| Compound | Space group | System | Method | Length of the most stretched Ni–Al bond at 10% compressive strain [angstrom] |
|---|---|---|---|---|
| AlNi | Pm-3m, No. 221 | under uniaxial compression along [111], all other stress components relaxed | r2SCAN | 2.496 |